crystal, system, functional, remark, transition level above valence band of Ge (+1/0) [eV]
normal Ge–Ge bond carrying an added N atom close to the Ge(001)/GeO₂ interface, 1.1 Å into the Ge from interface 1, TASK, one site in one model; a metastable level in HSE06; the defect moves or rebonds away from this site; includes a wider rearrangement of the stack; the same calculation in HSE06 missed its lab check, 0.08